First-principles data

Ge1 Ni3 Pt3 Si5 (space group No. 99) by PBEsol => elastic stiffness c33 383.2 GPa, elastic stiffness c44 85.43 GPa, Hill-averaged Poisson ratio 0.346
La-Pd-Ga compound LaPdGa (space group No. 187) by PBEsol => formation energy per atom -0.8 eV/atom